Simulation summary

## tetragonal V2Pt3Zn (space group P4/mmm)
DFT (PBEsol) results
bulk modulus: 240 GPa